Calculated properties

With evGW0, we obtain for the cesium lead mercury fluoride Cs₂PbHgF₆ (Fm3̄m) a computed band gap of 4.40 eV.